{"formula": "CrGe2NaS6", "sg": "C2/c, No. 15", "xc": "PBE", "total magnetic moment per atom [μB/atom]": 0.0}
{"formula": "FeO6OsSr2", "sg": "Fm-3m, No. 225", "xc": "r2SCAN+U", "calculated bandgap [eV]": 0.7}
{"formula": "LiNb2O4", "sg": "Pnnm", "xc": "PBE", "formation energy from the elements [eV atom⁻¹]": -2.4}
{"formula": "tetragonal BiBrO", "xc": "r2SCAN+rVV10", "total magnetic moment per atom [μB/atom]": 0.0}
{"formula": "Al4Au2Lu3", "sg": "P-62m, No. 189", "xc": "r²SCAN", "total magnetic moment per atom [μB/atom]": 0.0}
{"formula": "β-Br3CsSn", "xc": "r2SCAN+rVV10", "V/N [Å³ per atom]": 38}
{"formula": "O5Ru2", "sg": "C2/c, No. 15", "xc": "r2SCAN+rVV10", "total magnetic moment per atom [μB/atom]": 0.0}
{"formula": "SiZr", "sg": "Pnma, No. 62", "xc": "PBE", "mass density [g cm⁻³]": 5.59, "formation energy ΔEcp relative to the most competing phases [meV/atom]": -89, "cohesion energy [eV atom⁻¹]": 6.32, "DOS at the Fermi level [per eV per atom]": 0.30, "measured": "SiZr (phase not stated): density = 5.56 g/cm³ (X-ray)"}
{"formula": "As2Co2O7", "sg": "Amm2, No. 38", "xc": "r2SCAN+U", "total magnetic moment per atom [μB/atom]": 0.0}
{"formula": "Cs3PO4", "sg": "P21/m", "xc": "PBE", "mass density [g cm⁻³]": 4.47}
{"formula": "RbLuMg3Se5", "sg": "R3m", "xc": "r2SCAN+rVV10", "total magnetic moment per atom [μB/atom]": 0.0}
{"formula": "InSb2Se3", "sg": "P-3m1, No. 164", "xc": "HSE06", "calculated bandgap [eV]": 0.0}